| Formula | Symmetry | Case | Functional | Remark | Hole conductivity effective mass (directional harmonic mean) [m_e] | observed |
|---|---|---|---|---|---|---|
| LaOBiS2 | P4/nmm | - | PBE+D3(BJ) | doubtful | 1.597 | - |
| TiMg2SiO6 | R3, no. 146 | - | r2SCAN+rVV10 | - | 1.606 | - |
| Be2ScN2Cl | P-6m2 | - | PBE | doubtful: the gap is so narrow that the bands may be inverted | 0.946 | - |
| titania | P4_2/nmc, no. 137 | P = 4 GPa | GFN1-xTB (tight binding) | doubtful: it relaxed to a cell whose proportions differ from the given one's by over 8% | 2.113 | TiO2 (anatase, I41/amd) at ambient pressure: hole mass 0.8 m_e (298 K) |
| BST50 | Amm2, no. 38 | - | r2SCAN | doubtful | 1.169 | - |
| HfAl2SrO6 | P4/mmm, no. 123 | P = 6 GPa | PBE | doubtful | 0.845 | - |
| Zn3MgO4 | P3m1, no. 156 | - | PBEsol | doubtful: the differences between the cells may be largely numerical noise or rounding | 0.618 | - |
| SnSiSe4 | C2, no. 5 | - | PBEsol | - | 0.942 | - |
| SnCdO2 | P21/m | - | PBE+D3(BJ) | - | 0.909 | - |
| GeSi5N8 | I-4 | +2% biaxial strain in the (110) plane, other dimensions held | GFN1-xTB (tight binding) | doubtful | 2.181 | - |
| SnZrSrCaO6 | P4/mmm, no. 123 | - | PBE | - | 1.473 | - |
| In6Se5S | - | 2D sheet, +2% uniaxial strain along the shortest lattice vector, other dimensions fixed | PBEsol | doubtful | 3.460 | - |